Simulation summary

With DFT (LDA), we obtain for a Sb atom occupying a S lattice site (Sb_{S}) (next to 4 Zn) in ordered Cd0.4Zn0.6S in Cm (1 in 15) (remark: doubtful) a calculated widest gap near the Fermi level of 0.827 eV.

With DFT (r2SCAN), we obtain for Bi2Ge3O9 in P6_3/m a calculated widest gap near the Fermi level of 3.683 eV and a calculated gap between filled and empty levels of 3.683 eV.

With DFT (LDA), we obtain for B3 BeS a calculated widest gap near the Fermi level of 3.963 eV and a calculated gap between filled and empty levels of 3.963 eV. Experimentally, BeS (F-43m) has a band gap of 5.5 eV.

With hybrid DFT (HSE06), we obtain for MgO in Fm-3m a calculated widest gap near the Fermi level of 6.559 eV and a calculated gap between filled and empty levels of 6.559 eV. As measured, it has a band gap of 7.7 eV (approximate).

Calculations on α-V2O5 in Pmmn with SCAN+rVV10 yield a calculated widest gap near the Fermi level of 2.187 eV and a calculated gap between filled and empty levels of 2.187 eV. When it is measured, the band gap is 2.2 eV.

With SOGGA11-X, we obtain for In3Al3P4Sb2 in P1 a calculated widest gap near the Fermi level of 2.366 eV and a calculated gap between filled and empty levels of 2.366 eV.

With hybrid DFT (HSE06), we obtain for Mg3Cd3S2Se4 in P3m1 a calculated widest gap near the Fermi level of 2.057 eV and a calculated gap between filled and empty levels of 2.057 eV.

Calculations on a Ca atom occupying a Li lattice site (Ca_{Li}) in ferroelectric LiNbO3 (1 in 8) with r2SCAN+D3(BJ) yield a calculated widest gap near the Fermi level of 3.470 eV and a calculated gap between filled and empty levels of 0.000 eV. As measured, undoped LiNbO3 (R3c) has a band gap of 4.0 eV (approximate).

Calculations on a neutral O vacancy defect (v_{O}) in Ba2AlTaO6 in Fm-3m (40-atom cell) with DFT (PBEsol) yield a calculated widest gap near the Fermi level of 2.544 eV and a calculated gap between filled and empty levels of 0.788 eV.

Calculations on KNaCdSnS4 in I-4 with hybrid DFT (HSE06) yield a calculated widest gap near the Fermi level of 3.069 eV and a calculated gap between filled and empty levels of 3.069 eV.

Calculations on N substituting for S (site 3 of 4) in LiMoS2 in P-1 (1 in 24) with hybrid DFT (HSE06) yield a calculated widest gap near the Fermi level of 1.536 eV, a calculated gap between filled and empty levels of 1.536 eV, a net spin moment of the cell of 1 μB and a largest spin moment on one atom of 0.991 μB.

Calculations on a Ge atom occupying an Ag lattice site (Ge_{Ag}) in 3R-AgInO2 (1 in 13) with DFT (r2SCAN) yield a calculated widest gap near the Fermi level of 0.889 eV and a calculated gap between filled and empty levels of 0.000 eV. Measurements on undoped AgInO2 (R-3m) find a band gap of 2.0 eV.

With LDA+U, we obtain for FeSO4F in C2/c (remark: not the ground state) a calculated widest gap near the Fermi level of 1.636 eV and a calculated gap between filled and empty levels of 1.636 eV.

Calculations on an O atom occupying a Cl lattice site (O_{Cl}) (next to 1 Mn) in Rb2MnCl4 in I4/mmm (1 in 16) with RS-DDH yield a calculated widest gap near the Fermi level of 4.528 eV, a calculated gap between filled and empty levels of 4.528 eV, a net spin moment of the cell of 1 μB and a largest spin moment on one atom of 4.603 μB.

Calculations on a S atom occupying a Se lattice site (S_{Se}) (site 1 of 3) in a sheet of ordered WSe1.5Te0.5 (16.7% S) with HSE03 yield a calculated widest gap near the Fermi level of 0.233 eV and a calculated gap between filled and empty levels of 0.233 eV.

Calculations on an Y atom occupying a Zr lattice site (Y_{Zr}) in MgZrIrAl in F-43m (1 in 8) with hybrid DFT (HSE06) yield a calculated widest gap near the Fermi level of 1.234 eV and a calculated gap between filled and empty levels of 0.000 eV.

Calculations on a Sb atom occupying a Se lattice site (Sb_{Se}) in Cd3SeTe2 in Cc (1 in 6) with hybrid DFT (HSE06) yield a calculated widest gap near the Fermi level of 1.069 eV and a calculated gap between filled and empty levels of 0.000 eV.

Calculations on a Sb atom occupying a Te lattice site (Sb_{Te}) (site 6 of 8) in ordered Cd0.375Zn0.625Te in Cm (1 in 24) with hybrid DFT (HSE06) (remark: doubtful: a missing or small moment may come from starting with too little spin, or none) yield a calculated widest gap near the Fermi level of 1.217 eV, a net spin moment of the cell of 0.000 μB and a largest spin moment on one atom of 0.000 μB.

Calculations on a neutral Rb vacancy defect (v_{Rb}) in RbBe4As3 in P4/mmm (32-atom cell) with r2SCAN+D3(BJ)-ATM yield a calculated widest gap near the Fermi level of 0.885 eV and a calculated gap between filled and empty levels of 0.000 eV.

With hybrid DFT (HSE06), we obtain for Ga substituting for Zn in MgTl2ZnF6 in Fm-3m (1 in 4) a calculated widest gap near the Fermi level of 4.877 eV and a calculated gap between filled and empty levels of 0.000 eV.

Calculations on MgCdZn4S6 in P3m1 with hybrid DFT (HSE06) yield a calculated widest gap near the Fermi level of 2.795 eV and a calculated gap between filled and empty levels of 2.795 eV.

With DD-RSH-CAM, we obtain for an Au atom occupying a Ga lattice site (Au_{Ga}) (site 1 of 2) in hexagonal Ga2S3 (1 in 12) a calculated widest gap near the Fermi level of 2.903 eV and a calculated gap between filled and empty levels of 2.903 eV. As measured, undoped Ga2S3 (Cc) has a band gap of 3.2 eV.

Calculations on S substituting for Te in Rb4HfTe4 in I-42m (1 in 16) with DSH yield a calculated widest gap near the Fermi level of 4.220 eV and a calculated gap between filled and empty levels of 4.220 eV.

With DSH, we obtain for a vanadium atom occupying a Zn lattice site (site 2 of 2) in Cd2ZnTe3 in P1 (1 in 4) a calculated widest gap near the Fermi level of 1.537 eV, a calculated gap between filled and empty levels of 1.537 eV, a net spin moment of the cell of 3 μB and a largest spin moment on one atom of 2.685 μB.